Computed values

compound & case & method & remark & vertical defect level above the valence band edge of amorphous ZrO₂, charge state 0 to +1 [eV] & E(q = +1, geometry of q = 0) − E(q = +1, relaxed geometry) [eV] & mass-weighted distortion ΔQ (+1/0) [amu^½ Å] \\
\hline
H_i point defect near the interface of a-ZrO₂ on a-Al₂O₃ & 0.3 Å deep in the amorphous Al₂O₃ measured from interface #2, number of bonds: 1 to O for charge +1 e, 2 to Zr for charge -1 e & hybrid DFT (HSE06) & one site in one model; a metastable level; the H stays a proton, with its electrons on the stack's own atoms; this method missed its lab check; includes rebonding & 3.37 & 1.34 & 3.8 \\